Computed values

Q: What does r²SCAN+rVV10 give for ferroelectric t-BaTiO₃(001) (P4mm) between (001)-oriented platinum plates with no voltage across them (25 cation planes thick, ending in TiO2, fcc Pt strained to fit the film, abrupt single-domain model) (remark: the same calculation in HSE06 missed its lab check; carriers spilled into the film in r2SCAN+rVV10, so barriers and fields reflect a pinned band edge, not the interface)?
A: The electron barrier (interface that the polarization points away from) is 0.36 eV, the electron barrier (interface that the polarization points toward) is -0.24 eV, the hole barrier (interface that the polarization points away from) is 1.86 eV and the hole barrier (interface that the polarization points toward) is 2.46 eV.

Task: estimate the r²SCAN+rVV10//rev-vdW-DF2 result for SiH(ads) on Ru(101̄5) (remark: the same calculation in rev-vdW-DF2 missed its lab check).
Answer: formation energy (against SiH4(g) and H2(g)) -2.76 eV

Q: What does transition-state theory on r²SCAN+rVV10 with PBEsol's prefactor give for a single Rh adatom at a B step (with a triangular microfacet), with Sb in every second site of its edge, of Rh(111) (remark: this method missed its lab check on barriers; the adatom is metastable, as it's lower once it enters or rearranges the surface; the slab's magnetism may be an artefact; the added element's arrangement is assumed; the prefactor is assumed, and may be tenfold off)?
A: The rate per path of descending the step by exchange (25 °C) is 65 s⁻¹, the rate per path of descending the step by exchange (100 °C) is 8400 s⁻¹, the rate per path of descending the step by exchange (250 °C) is 2.1e+06 s⁻¹ and the rate per path of descending the step by exchange (400 °C) is 4.6e+07 s⁻¹.

Q: What does scalar-relativistic CCSD(T) give for the Al + As system (two neutral atoms in free space) (classical trajectories on the repulsive branch of the lowest potential curve found, at the stated c.m. energy) (remark: not checked against measurements)?
A: The momentum-transfer cross section (at 100 eV) is 3.16 Å², the momentum-transfer cross section (at 300 eV) is 1.83 Å², the momentum-transfer cross section (at 1000 eV) is 0.926 Å² and the momentum-transfer cross section (at 3000 eV) is 0.426 Å².

Q: What does r²SCAN with HSE06 band edges give for the point defect Na_Si in 3C-SiC in #216 (Δμi = 0 for all elements, relative to the elemental phases) (remark: not converged with the cell's size; not checked against measurements)?
A: The formation energy with Fermi level in mid gap is 6.98 eV and the most stable charge with Fermi level in mid gap is 0.00 e.

Q: What does HSE06 give for Al on Si's site next to interstitial F in alpha-quartz SiO2 in P3221 (charge -1, spin 1/2, about C1 symmetry, nucleus: Si with 4 O at 1.59 to 1.62 Å, 3.14 Å from the atom with the most spin) (remark: the isotropic part lacks core polarization)?
A: The isotropic ²⁹Si hyperfine coupling a is 0.48 MHz and the axial ²⁹Si hyperfine coupling b (A∥ = a + 2b) is -0.48 MHz.

Q: What does rev-vdW-DF2 give for splitting of CoH(PF₃)₃* into CoH(PF₃)₂* + PF₃* on the mixed aluminum/cobalt-terminated CoAl(110) surface (remark: a lower path, on which other bonds change too, may exist; a reactant or product has no intact minimum)?
A: The Co-P distance in the transition state (breaking bond) is 3.15 Å, the magnitude of the transition state's imaginary frequency (rigid slab) is 106 cm-1 and the net Bader charge on the adsorbate in the transition state is -0.93 e.

Task: estimate the r²SCAN+rVV10 result for the reaction H* + H* → H2(g) (recombinative desorption) at the two atoms of one dimer (Si-H and Si-H) on H-terminated Si(001)-(2×1) under +1.5% biaxial strain (surface supercell of 2.44 nm²).
Answer: zero-point correction to the activation barrier -0.09 eV and zero-point correction to the reaction energy (to the separated products) -0.16 eV

Q: What does r²SCAN+rVV10 give for the reaction SiH2CH3* + H* → SiH2* + CH4(g) (elimination from an adsorbed fragment; the group's CH3 leaves with the other site's H) at the two atoms of one dimer (Ge-SiH2CH3 and Ge-H) on otherwise H-saturated Si(001)(2×1) (surface supercell of 2.36 nm²) (remark: not checked against measurements)?
A: The reaction energy (to the separated products, at the best site found) is 0.95 eV.

Q: What does HSE06 on r²SCAN+rVV10 geometries give for perovskite-phase CaTiO₃ with Hf occupying 3 of the Ti sites in 8 formula units (P1, one SQS, σij = 0) (remark: not checked against measurements)?
A: The computed band gap is 4.12 eV.

Task: estimate the PBEsol result for the Σ3 [11̄0] asymmetric tilt grain boundary with boundary planes (445̄) and (2̄2̄7) in bcc Mo (remark: not checked against measurements).
Answer: work of separation 5.94 J/m²

Q: What does r²SCAN + T-matrix and Boltzmann transport give for the point defect Sb_Si in β-Si₃N₄ (q = -1, Sb relaxed off-site to a vacancy–interstitial-like geometry, no electron–phonon scattering, defect density 1e20 cm⁻³, isotropic average) (remark: this method missed its lab check on dopants that give free carriers; the defect's scattering is probably a little low; this method makes the pure crystal's conductivity far too high; a defect's relative effect may be much too large)?
A: The reduction of the lattice thermal conductivity at 300 K is 69 %.

Q: What does optB86b-vdW on r²SCAN geometries give for the point defect W_Nb in Nb₄N₃ in #139 (most stable of the symmetry-inequivalent sites) (remark: not checked against measurements)?
A: The solution energy (against bulk W and bulk Nb) is 1.33 eV.

Task: estimate the r2SCAN result for a free-standing 0.63 nm diameter [100] nanowire of ZrN in Fm-3m (12 atoms per repeat, as Zr6N6).
Answer: density of states at the Fermi level 0.352 states/(eV atom)

Q: What does r2SCAN give for substitutional Ru on the Hf site in amorphous Hf₄₁Si₁₁N₄₈ (averaged over the different sites) (remark: not checked against measurements; a learned potential made the glass; the electronic state varies in some hops; some hops differ from the host atom's; some hops don't start from their lowest state; sites were chosen for an easy hop of the host's atom)?
A: The activation energy of the vacancy hop relative to Hf's own (barrier difference less binding) is -0.09 eV.

Q: What does HSE06 ΔSCF on r²SCAN+rVV10 geometries give for a surface Hf atom (bonded to 6 O, and to N of the adsorbate; 3.3 Å below the adsorbate-free surface's top heavy atom) beside intact adsorbed 1,2,4-triazole on amorphous HfO2 with 6.7 OH per nm² (coverage 0.84 per nm²) (remark: its lab check passed, but had no case like this; one small patch, and a learned potential made the glass; less sure for a transition metal in a compound)?
A: The core-level Hf 4f7/2 binding-energy shift (relative to the substrate's own line) is 0.31 eV.

Q: What does B3LYP-D4/C-PCM give for the second transition state of the Si-N bond-breaking wet-etch reaction between aqueous NH₃ and Si(NH₂)₂(OH)-NHSiH₃ (SiN_x cluster model) (3 further explicit waters, etchant at 1 mol/L, associative path; at this point: H transfer)?
A: The Si-N distance (bond to the leaving group) is 1.927 Å and the magnitude of the imaginary frequency is 834 cm-1.

Task: estimate the HSE06 result for the point defect P_C in C in #227 (remark: this method missed its lab check on levels).
Answer: emission width at 300 K (hole capture at charge 0) 0.24 eV

Q: What does LAK on r²SCAN geometries give for an O atom (neighbours Zn at 1.83 Å (which has 3 O), Ga at 1.85 Å (4 O), Zn at 1.95 Å (5 O); 3.45 Å from the defect) at an O vacancy holding one H (charge -1; as H on metal; the missing O was bonded to 1 Ga and 2 Zn; nearest metals Ga at 1.8 Å, Zn at 2.0 Å, Zn at 2.6 Å, Zn at 3.2 Å and Zn at 3.7 Å) in amorphous oxide with a metal composition of In:Ga:Zn = 1:1:2 (remark: such values missed their lab check; a learned potential made the glass; it may ionize in a larger cell; metals trap two of the electrons, and in HSE06 such forms are almost never as stable as charge +1; includes a lasting rearrangement of the glass)?
A: The quadrupole coupling C_Q of ¹⁷O is 4.29 MHz and the field-gradient asymmetry η is 0.50.

Q: What does ωB97M-V/SMD//B3LYP-D4 give for the second transition state in the aqueous cleavage of the Ge-Ge bond of Ge(OGeH3)3-GeH3 (a cluster model of germanium under its native oxide) by OH⁻ (3 further explicit waters, etchant at 1 mol/L, associative path; at this point: Ge-Ge breaks)?
A: The Ge-Ge Wiberg bond order (bond to the leaving group) is 0.18, the intrinsic atomic orbital charge on the central Ge is 1.67 e and the intrinsic atomic orbital charge on the leaving Ge is -0.34 e.

Task: estimate the HSE06 on r²SCAN+rVV10 geometries result for Si-doped antipolar orthorhombic Pbca HfO₂ with 6.25% of the cation sites occupied by Si (stress-free, Hf₃₀Si₂O₆₄ SQS supercell, one configuration) (remark: not checked against measurements).
Answer: highest filled level relative to the polar Pca21 phase's (aligned at the anions) 0.15 eV and lowest empty level relative to the polar Pca21 phase's (aligned at the anions) -0.39 eV

Q: What does ωB97M-V//ωB97X-D3(BJ) give for the gas-phase dissociation Ru(CO)3(PMe3) → Ru(CO)2(PMe3) + CO (remark: not checked against measurements)?
A: The bond dissociation energy at 0 K is 1.75 eV.

Q: What does DD-RSH-CAM give for interstitial Ta in B4C in Cm?
A: The distance from the Ta atom to its nearest neighbour, C (charge +3) is 1.96 Å, the distance from the Ta atom to its nearest neighbour, C (charge +1) is 2.00 Å, the distance from the Ta atom to its nearest neighbour, B (charge -1) is 2.07 Å and the distance from the Ta atom to its nearest neighbour, B (charge -3) is 2.02 Å.

Q: What does HSE06 give for F on O's site next to a vacancy of O in rutile GeO2 in P42/mnm (in its lowest form at each charge) (remark: not checked against measurements)?
A: The relaxation volume (charge 0) is 9.8 Å³.